Computed values

We ran r²SCAN+U+rVV10 on BiAsTe₃ (space group C2/m, no. 12) and found that its non-dispersion part of the exfoliation energy is 9.2 meV Å⁻².